Simulation summary

CsNaCr$_2$As$_2$ in P4/nmm by r²SCAN (remark: the magnetic order is undecided) → largest atomic moment 3.53 μB, magnetisation 0.51 T, size of the spin polarisation at Fermi level 98 %, lead of parallel spins over the best other order 0.0 meV per magnetic atom
Cs$_2$CdPdBr$_6$ in Fm$\bar{3}$m by r2SCAN+rVV10 → largest atomic moment 0.92 μB, magnetisation 0.00 T, size of the spin polarisation at Fermi level 0.0 %, lead of parallel spins over the best other order -97.8 meV per magnetic atom
KNa$_2$CrF$_6$ in P4mm by r2SCAN+U → largest atomic moment 2.34 μB, magnetisation 0.00 T, lead of parallel spins over the best other order -15 meV per magnetic atom
SrFe$_2$Ni$_3$ in P6/mmm by r²SCAN → largest atomic moment 3.02 μB, magnetisation 0.97 T, size of the spin polarisation at Fermi level 29 %, lead of parallel spins over the best other order 69 meV per magnetic atom